First-principles data

Task: estimate the r2SCAN result for LaLuScCd₃ in I4/mmm (in the unit cell of LaLuScAg₃).
Answer: lowest ω_opt(Γ) (< 0 if imaginary) 28.16 cm^-1

Task: estimate the HSE12 result for ZrRhPdAg in Pmmm.
Answer: lowest ω_opt(Γ) (< 0 if imaginary) 116.6 cm^-1

Task: estimate the HISS result for BeHg3S4 in I-42m (+1% biaxial strain in the (001) plane, other dimensions held).
Answer: lowest ω_opt(Γ) (< 0 if imaginary) 38.18 cm^-1

Task: estimate the PBEsol result for PbCO₂Cl in C2/m (+1% equibiaxial strain in (010)).
Answer: lowest ω_opt(Γ) (< 0 if imaginary) 34.50 cm^-1, average high-frequency dielectric constant 4.674 and static refractive index n(0) averaged over directions 2.162

Task: estimate the r²SCAN+D4 result for AcSCl in F-43m.
Answer: lowest ω_opt(Γ) (< 0 if imaginary) 155.6 cm^-1, average high-frequency dielectric constant 4.348, static refractive index n(0) averaged over directions 2.085 and refractive index difference ne − no 0.000

Q: What does HSEsol give for PbSnS3 in C2/m?
A: The lowest ω_opt(Γ) (< 0 if imaginary) is -41.82 cm^-1.

Q: What does r2SCAN give for Si₄C₃Ge in I-42m (uniaxial [110] strain of +1%)?
A: The lowest ω_opt(Γ) (< 0 if imaginary) is 225.5 cm^-1.

Q: What does MEAM (force field) give for NiCu₂ in I4/mmm?
A: The lowest ω_opt(Γ) (< 0 if imaginary) is 140.8 cm^-1.

Q: What does HSE06 give for LaZnCu4 in F-43m?
A: The lowest ω_opt(Γ) (< 0 if imaginary) is 93.36 cm^-1.

Task: estimate the r2SCAN result for NaInGeF₆ in P312 (in the unit cell of NaInSnF₆).
Answer: lowest ω_opt(Γ) (< 0 if imaginary) 36.62 cm^-1, average high-frequency dielectric constant 2.217, static refractive index n(0) averaged over directions 1.489 and refractive index difference ne − no 0.014

Q: What does r2SCAN give for YP5 in P21/m?
A: The lowest ω_opt(Γ) (< 0 if imaginary) is 104.4 cm^-1.

Task: estimate the MACE-MPA-0 (machine-learned potential) result for Mg₂Nb₂Ti in I4/mmm (in the unit cell of Mg₂Hf₂Ti).
Answer: lowest ω_opt(Γ) (< 0 if imaginary) 76.71 cm^-1

Task: estimate the LDA result for LiTiRhSi in F-43m.
Answer: lowest ω_opt(Γ) (< 0 if imaginary) 254.2 cm^-1

Task: estimate the PBEsol result for In₄AlNSb₄ in R3m.
Answer: lowest ω_opt(Γ) (< 0 if imaginary) 22.70 cm^-1

Q: What does HSE06 give for Zn₆HgS₆Se in R3m?
A: The lowest ω_opt(Γ) (< 0 if imaginary) is 25.80 cm^-1.

Q: What does r2SCAN give for Au₂CdSiSe₄ in I-42m?
A: The lowest ω_opt(Γ) (< 0 if imaginary) is -33.47 cm^-1.

Task: estimate the r²SCAN+D3(BJ) result for ZnN6 in P21/c (+0.75% uniaxial strain along [010]).
Answer: lowest ω_opt(Γ) (< 0 if imaginary) 31.98 cm^-1

Q: What does r2SCAN give for Cd₂Si₂P₃Bi in C2?
A: The lowest ω_opt(Γ) (< 0 if imaginary) is 49.02 cm^-1.

In the lab, Rb2SnCl6 (Fm-3m) shows a refractive index of 1.658 (at 589 nm).
Task: estimate the r2SCAN result for vacancy-ordered double perovskite rubidium hexachlorostannate.
Answer: lowest ω_opt(Γ) (< 0 if imaginary) 29.28 cm^-1, average high-frequency dielectric constant 2.738, static refractive index n(0) averaged over directions 1.655 and refractive index difference ne − no 0.000

Task: estimate the PBEsol result for Nb₂Mo in I4/mmm.
Answer: lowest ω_opt(Γ) (< 0 if imaginary) 188.7 cm^-1, phonon contribution to the basal-plane electrical resistivity at 300 K 7.655 micro-ohm cm, phonon-limited resistivity along the c axis at 300 K 9.774 micro-ohm cm, λep 0.502 and electronic mean free path ℓ at 300 K 7.996 nm

Q: What does PBEsol give for HgNi in Pm-3m (-0.75% biaxial strain in the (001) plane)?
A: The lowest ω_opt(Γ) (< 0 if imaginary) is 184.2 cm^-1.

Task: estimate the PBEsol result for KBeSb in P6₃/mmc.
Answer: lowest ω_opt(Γ) (< 0 if imaginary) 46.67 cm^-1

Task: estimate the r2SCAN result for Sr₂CaTe₃ in P-3m1.
Answer: lowest ω_opt(Γ) (< 0 if imaginary) 65.35 cm^-1, lattice thermal conductivity at 300 K, averaged over x, y and z 5.719 W m-1 K-1, κL (⊥ c, 300 K) 5.617 W m-1 K-1, phonon thermal conductivity along the c-axis at 300 K 5.923 W m-1 K-1 and mean phonon thermal conductivity κph at 300 K, excluding phonon-isotope scattering 5.895 W m-1 K-1

Task: estimate the r²SCAN+D4 result for CaAl2B2O7 in R32 (at 8 GPa).
Answer: lowest ω_opt(Γ) (< 0 if imaginary) -94.16 cm^-1, average high-frequency dielectric constant 2.430, static refractive index n(0) averaged over directions 1.559 and refractive index difference ne − no -0.070